With HSE06, we obtain for Rh<sub>3</sub>IrAl<sub>4</sub> [P4/mmm] (-2% (110) biaxial strain) an electronic DOS in a window of about ±0.2 eV centered on the Fermi energy of 0.169 states/eV per atom, an E<sub>strained</sub> − E<sub>unstrained</sub> of 15.34 meV atom⁻¹ and a mean in-plane normal stress in the tension-positive convention of -9.802 GPa. Calculations on ZnSiPAs [Cc] with r²SCAN yield a hole conductivity effective mass (directional harmonic mean) of 0.237 m_e, a VRH shear modulus G of 54.57 GPa, an isotropic Young's modulus in the Voigt–Reuss–Hill (VRH) scheme of 135.1 GPa, a Poisson's ratio (Hill) of 0.238 and an isotropic aggregate V<sub>P</sub> of 6.210 km/s.